Task: estimate the r2SCAN+rVV10 result for Ba2NiZn (Amm2).
Answer: bulk modulus 15 GPa

Q: What does perturbation theory (r2SCAN) give for CsGaS2-mC16 (C2/c)?
A: The electronic permittivity, as AMSET was given it is 3.5.